DFT results

Q: What does DFT (r2SCAN) give for interstitial O at the CoAl(110)/Si-terminated 3C-SiC(111) interface (lowest-energy interstitial position, area per solute 0.90 nm², commensurate at 8:11 surface cells, twist angle of 12.4°, in-plane strains of 3.1% and -3.3% in SiC) (remark: not checked against measurements; an idealized interface, with no sites tried inside the SiC; may not be fully relaxed; the host has moments that may be an artifact; the interface was relaxed in a higher electronic state)?
A: The energy change on segregation from an interstitial site in bulk CoAl (negative if energetically favourable) is -4.03 eV.

Task: estimate the DFT (LDA) result for the 8-formula-unit SrTiO3 perovskite supercell with 2 Ca substituted for Sr (Pmm2 (No. 25), one unstressed SQS cell, pseudocubic setting with a ≤ b ≤ c) (remark: not checked against measurements).
Answer: lattice parameter a 3.825 Å, b lattice parameter 3.831 Å, lattice parameter c 3.858 Å and cell volume per formula unit 56.52 Å³

Task: estimate the DFT (r2SCAN) result for tetragonal diplatinum silicide (Pt2Si) (I4/mmm, No. 139) (under [110] uniaxial tensile stress) (remark: past the peak, where the crystal may have given way).
Answer: ΔV/V0 at 2.5% tensile strain 0.7 %

Task: estimate the scalar-relativistic PBE0 result for a neutral Cr atom interacting with a neutral Br atom in vacuum (lowest electronic state found, relative to the separated-atom limit) (remark: not checked against measurements).
Answer: pair interaction energy at an interatomic distance of 1.2 Å 47.91 eV, pair interaction energy at an interatomic distance of 1.3 Å 30.59 eV, pair interaction energy at an interatomic distance of 1.4 Å 19.19 eV, pair interaction energy at an interatomic distance of 1.5 Å 11.42 eV, pair interaction energy at an interatomic distance of 1.6 Å 6.143 eV and pair interaction energy at an interatomic distance of 1.8 Å 0.189 eV

Task: estimate the LC-ωPBE-D3(BJ)/SMD//B3LYP-D4 with no outer waters and a literature proton hydration energy result for the aqueous half-reaction [Mn(HO2)2(H2O2)(OH)(H2O)2] + e⁻ ⇌ [Mn(HO2)3(H2O)3]⁻ (ligand, in any protonation state: peroxide) (remark: the same calculation in ωB97M-V/SMD missed its lab check; the method's mean absolute error on like measurements is 0.44 V).
Answer: standard-state reduction potential referenced to SHE -0.25 V

Task: estimate the HSE06 ΔSCF on r2SCAN+rVV10 geometries result for a C atom (bonded to 3 H and C) of intact adsorbed BuNH2 on dried non-crystalline SiO2 with strained, surface-exposed Si and free OH at an areal density of 1.4 nm⁻² (adsorption density 0.69 nm⁻²) (remark: not checked against measurements; one small patch, and a learned potential made the glass; the surface is metastable, as it has a lower form).
Answer: core-level C 1s binding-energy shift (relative to C bonded to 3 H and C in gaseous BuNH2) -0.15 eV

Q: What does ωB97M-V/SMD//B3LYP-D4 give for the Si–N bond-breaking reaction between H3PO4 and Si(OH)3-NHSiH3 (silicon nitride in the cluster approximation) under aqueous conditions (3 additional explicit water molecules, 1 M etchant, associative mechanism) (remark: this method missed its lab check; ωB97M-V's Si-N barriers are far below those from measured etch rates)?
A: The effective activation Gibbs energy at 25 °C (maximum rise above the lowest preceding minimum, reactants included) is 42.7 kJ/mol, the log10(k_Eyring/s⁻¹) per bond at 25 °C with 1 mol/L etchant is 5.3 and the log_10 of the per-bond second-order Eyring rate constant (M⁻¹ s⁻¹) at 25 °C in the dilute limit is 5.3.

Q: What does DFT (r2SCAN) give for Sr-doped polar orthorhombic Hf0.5Zr0.5O2 (Pca2₁) with Sr on 3.12% of cation sites and charge-compensating vacancies on 1.56% of O sites ((001) epitaxial film, +2% biaxial strain, alloy modeled by one Zr16Hf15SrO63 SQS) (remark: not checked against measurements)?
A: The direction-averaged clamped-strain static permittivity is 26.9, the εzz^S (static, z along the film normal) is 28.4, the ε∞ (mean) is 4.80, the clamped static relative permittivity along a (long axis) is 22.0, the static dielectric constant along b at fixed strain is 30.4 and the static dielectric constant along the polar c axis at fixed strain is 28.4.

Q: What does ωB97M-V//ωB97X-D3(BJ) give for the gas-phase dissociation GaF3(PMe3)⁺ (in loosely held pieces) → GaF3 + PMe3⁺ (remark: not checked against measurements)?
A: The dissociation energy at 0 K is 0.27 eV.

Q: What does LDA on PBEsol geometries give for a random distribution of Sc on the Al sublattice of cubic scandium trialuminide (Al3Sc) (Pm-3m, No. 221) (4% of Al sites, equivalent to 2.9 per 100 total lattice sites)?
A: The Fermi-level DOS per atom is 0.42 states/(eV atom).

Q: What does hybrid DFT (HSE06) give for Co on Si's site in diamond cubic Si (Fd-3m) (net spin 1 μB at charge 0 and 2 μB at charge -1) (remark: may be a broken-symmetry spin state; such barriers missed their lab check, and real ones can be far lower)?
A: The ΔEb for e⁻ capture (Marcus), initial charge state 0 is 0.46 eV and the nonradiative hole capture barrier in the Marcus approximation, charge state -1 before capture is 0.38 eV.

Task: estimate the r2SCAN+rVV10 result for layered hexagonal (held flat) Al0.75Sc0.25N with B on 4.17% of the cation sites (stress-free, one quasi-random Al34Sc12B2N48 cell) (remark: not checked against measurements).
Answer: lattice parameter a 3.349 Å and lattice constant c 4.316 Å

Task: estimate the harmonic transition-state theory on rev-vdW-DF2 result for the elementary step SiBr2Cl* + * → SiBrCl* + Br* on TaSi2(10-12) with Si termination (remark: this method missed its lab check on barriers).
Answer: log10 of the forward rate constant in s⁻¹ at 200 °C 10.9, log10 of the forward rate constant in s⁻¹ at 300 °C 11.2, log10 of the forward rate constant in s⁻¹ at 400 °C 11.4 and base-10 logarithm of the per-site reverse rate constant in s⁻¹ at 300 °C and unit coverages 8.8

Q: What does r2SCAN+rVV10 give for a single Ni adatom on bare TiN(100)?
A: The closest N separation at the energetically most favourable adsorption site is 1.81 Å, the height above the topmost atom of the clean surface at the most stable adsorption site is 1.64 Å, the Bader partial charge at the energetically preferred site is -0.27 e and the absolute Hirshfeld spin moment of the adatom at its most stable site is 0.68 μB.

Task: estimate the r2SCAN+rVV10 result for the etch step ClF3(g) → ClF2 (on 1 Ge) + F (on 1 Ge) (ClF3 breaking its Cl-F bond) on clean Ge(100)-p(2×2) surface with buckled dimers (1.28 nm² slab model) (remark: not checked against measurements; no saddle was found).
Answer: forward barrier from the starting geometry of the path 0.00 eV

Task: estimate the CCSD(T)//ωB97X-D3(BJ) result for Cl⁻ formation from gaseous MgCl(OH) by electron-induced ion-pair dissociation, leaving Mg(OH)⁺ (remark: not checked against measurements).
Answer: 0 K thermochemical threshold energy 8.66 eV

Task: estimate the DD-PBE0 result for H interstitial defect in amorphous Ga2O3 (simulation cell of 180 atoms, sample ID 1, Fermi level at the conduction band bottom, energies vs. ½H2) (remark: a learned potential made the glass; not checked against measurements).
Answer: E_form (q = +1, most stable site) 0.28 eV, formation energy at the energetically preferred site for net charge -1, taking only the hydride form for the -1 state -0.27 eV and energy of formation at the most favourable site as a hydroxyl group with two neighbouring trapped electrons (charge -1) -0.48 eV

Task: estimate the harmonic transition-state theory on RPBE//rev-vdW-DF2 result for the fragmentation of adsorbed Al(CH3O)(CH3) into Al(CH3) and CH3O adspecies on Al-terminated Al3Ta(110).
Answer: log10 of the forward rate constant in s⁻¹ at 200 °C 3.8, log10 of the forward rate constant in s⁻¹ at 300 °C 5.2, log10 of the forward rate constant in s⁻¹ at 400 °C 6.3 and base-10 logarithm of the per-site reverse rate constant in s⁻¹ at 300 °C and unit coverages 10.0

Task: estimate the HSE06-D3(BJ)//r2SCAN+rVV10 result for the etch step *Sr + *OH + HBr(g) → *Sr-Br + H2O(g) (HBr turning OH into H2O, with its Br going to Sr) on hydroxylated tetragonal SrTiO3(001), SrO-ended, with 3.3 OH that bridge two Sr and 3.3 lattice OH per nm² (A = 1.21 nm² per surface cell) (remark: not checked against measurements; no saddle was found; the surface is metastable, as it has a lower form).
Answer: largest cumulative energy rise from any state to a later one on the reaction and desorption pathway 0.57 eV

Task: estimate the LAK on r2SCAN geometries result for an O atom (bonded to 1 Ga and 3 Zn; 2.76 Å from the defect) at interstitial H (charge -1; as a hydroxyl; nearest metals Ga at 2.3 Å, Zn at 2.4 Å, Ga at 2.7 Å, Ga at 2.8 Å and Zn at 2.9 Å) in a-Ga-Zn-O (cation ratio Ga:Zn = 1:2) (remark: such values missed their lab check; a learned potential made the glass; metals trap two of the electrons, and in HSE06 such forms are almost never as stable as charge +1).
Answer: ¹⁷O NMR quadrupolar coupling parameter C_Q 1.70 MHz

Task: estimate the transition-state theory on rev-vdW-DF2//r2SCAN+rVV10 result for bis(ethylcyclopentadienyl)ruthenium adsorbed on a full inhibitor layer of CF3COOH (bound by CF3COOH → C2O2F3* + ½ H2; 6.1 per nm²) on clean copper (111) surface (1.48 nm² supercell, gas pressure 10 Pa) (remark: not checked against measurements; the adsorbed precursor is ionized, so this holds only at about one per cell; with estimated vibrations).
Answer: log₁₀ of the equilibrium fractional surface coverage of the undissociated molecule at 250 °C, reactions excluded -6.8

Q: What does DFT (r2SCAN) give for an O atom (bonded to 1 In, 1 Ga and 1 Zn; 3.10 Å from the defect) at interstitial H (charge +1; as a hydroxyl; nearest metals Zn at 2.5 Å, Zn at 2.5 Å, In at 2.8 Å, Zn at 3.4 Å and In at 3.5 Å) in a-InGaZnO4 at a low density of 5.53 g/cm³ (remark: not checked against measurements; a learned potential made the glass; without the cell's charged background, about 0.2 eV higher per unit of positive charge; with the core hole its sign may differ)?
A: The O 1s BE shift (initial state only) vs. mean O BE of the defect-free film is -0.45 eV and the initial-state chemical shift of the O 1s XPS binding energy from the same atom's defect-free value is 0.36 eV.

Q: What does ωB97M-V//ωB97X-D3(BJ) give for gaseous MoCl(NMe2) (name: chloro(dimethylamido)molybdenum) (remark: a ground state's spin is unsure)?
A: The energy change on structural relaxation of the anion after vertical electron attachment is -0.17 eV.

Task: estimate the transition-state theory on optB88-vdW//r2SCAN+rVV10 result for the reaction Hf(NEtMe)4 → C12H31HfN4* + H* (by C-H scission; Hf(NEtMe)4 = tetrakis(ethylmethylamido)hafnium) at a full inhibitor layer of acetic acid (bound by AcOH → C2H3O2* + ½ H2; 7.4 per nm²) on clean tungsten (110) surface (1.48 nm² supercell, gas pressure 10 Pa) (remark: not checked against measurements; from a constrained structure, not a true saddle; the inhibitors move aside, over an unknown barrier; with estimated vibrations).
Answer: Arrhenius activation energy at 250 °C, relative to the adsorbed state 3.80 eV, log10 of the rate constant from the adsorbed state in s⁻¹ at 250 °C -27.2 and log10 of the reaction probability at 250 °C -40.1

Task: estimate the r2SCAN+rVV10 result for the reaction [C6H6N]* + Ru(PhEt)(Et-chd) → [C6H6N]Ru(PhEt)* + Et-chd (Ru(PhEt)(Et-chd) = (1-ethyl-1,4-cyclohexadiene)(ethylbenzene)ruthenium) at a full inhibitor layer of aniline (bound by aniline → C6H6N* + ½ H2; 1.9 per nm²) on bare Ru(0001) (1.57 nm² cell) (remark: not checked against measurements; from a constrained structure, not a true saddle; the true top may be higher).
Answer: transition-state energy relative to the separated reactants 0.45 eV and activation energy Ea referenced to the adsorbed state 1.60 eV

Q: What does HSE06 on r2SCAN geometries give for a Zn atom (bonded to 5 O; 3.96 Å from the defect) at an O vacancy holding one H (charge -1; as H on metal; the missing O was bonded to 2 In and 2 Zn; nearest metals Zn at 2.0 Å, Zn at 2.1 Å, In at 2.1 Å, In at 2.3 Å and In at 3.7 Å) in amorphous In-Ga-Zn oxide (In:Ga:Zn = 5:1:6) (remark: such values missed their lab check; a learned potential made the glass; metals trap two of the electrons, and in HSE06 such forms are almost never as stable as charge +1; includes a lasting rearrangement of the glass; the sign means little, as η is near 1)?
A: The ⁶⁷Zn quadrupolar coupling constant C_Q is -26.7 MHz.

Q: What does ωB97X-D3(BJ) give for gaseous AlMe3(C2H4)⁺ (doublet, cation of: (ethylene)trimethylaluminium)?
A: The Hirshfeld atomic charge of Al is 0.57 e, the Hirshfeld charge q of the least positively charged methyl ligand is -0.09 e, the q_max (Hirshfeld, single CH3 ligand) is 0.26 e, the Hirshfeld charge on the C2H4 ligand is 0.36 e, the Hirshfeld spin population on the Al atom is 0.13 and the lowest Hirshfeld spin population among the CH3 ligands is 0.06.

Q: What does r2SCAN with semicore states give for an In atom (bonded to 5 O at 2.02 to 2.23 Å) in amorphous In-Ga-Zn-O (In:Ga:Zn = 3:1:2) (defect-free quenched configuration #3) (remark: such values missed their lab check, which had only other elements; a learned potential made the glass)?
A: The ¹¹⁵In NMR quadrupolar coupling parameter C_Q is -202 MHz.

Q: What does hybrid DFT (HSE06) give for silicon-site technetium in 4H-carborundum (lowest-energy configuration for each charge state) (remark: not checked against measurements)?
A: The ΔE^f (q = +1, EF = Ev, hydrostatic, ΔV/V0 = -1.5%) is 113 meV, the ΔE^f (q = +1, EF = Ev, hydrostatic, ΔV/V0 = +1.5%) is -109 meV, the strain-induced shift in formation energy under -2% in-plane biaxial strain on (001), q = +1, EF = E_VBM is 385 meV, the strain-induced shift in formation energy under +2% in-plane biaxial strain on (001), q = +1, EF = E_VBM is -221 meV, the change in defect formation energy at -1% strain under uniaxial stress along [100] for charge state +1, most favorable orientation, Fermi level at the VBM is 127 meV and the change in defect formation energy at +1% strain under uniaxial stress along [100] for charge state +1, most favorable orientation, Fermi level at the VBM is -28 meV.

Task: estimate the ωB97M-V/C-PCM//B3LYP-D4 result for Si-O bond breaking by NH3(aq) in SiO2 modeled as a Si(OSiH3)2F-OSiH3 cluster (3 additional explicit water molecules, 1 M etchant, associative mechanism) (remark: this method missed its lab check; the vibrations don't confirm a saddle).
Answer: TS4 Gibbs energy ΔG referenced to the separate reactants at 25 °C (Si–O bond rupture) 74.0 kJ/mol

Q: What does HSE06 on r2SCAN+rVV10 geometries give for (Lu, Ta):ZrO2, antipolar orthorhombic Pbca, Lu/(all cations) = 3.12%, Ta/(all cations) = 3.12% (unstressed, disorder represented by a single Zr30LuTaO64 quasirandom cell) (remark: not checked against measurements)?
A: The calculated band-gap energy (counting any defect levels) is 5.3 eV.

Task: estimate the CCSD(T)//ωB97X-D3(BJ) result for the gas-phase ion-pair formation e⁻ + SiH2MeCl → SiHMeCl⁺ + H⁻ + e⁻ (remark: not checked against measurements).
Answer: 0 K thermochemical threshold energy 10.46 eV